{"compound": "Rh", "space_group": "No. 225", "system": "(111) cleavage with Ag replacing Rh atoms at the fracture plane, Ag coverage 4.0 atoms nm⁻² or 1 per 4 primitive 1×1 cells, no net cell charge, cleavage through a 2.19 Å interlayer gap", "method": "RPBE on rescaled r2SCAN geometries", "remark": "not checked against measurements; may be of another magnetic state", "rigid ΔW_sep per Ag atom (doped minus pure crystal) [eV]": -0.77, "σ_max of the rigid traction–separation curve (estimated at the r²SCAN peak position) [GPa]": 25.7, "relative change in cohesive strength vs. the pure crystal (estimated at the r2SCAN peak-stress separation) [%]": -13.6}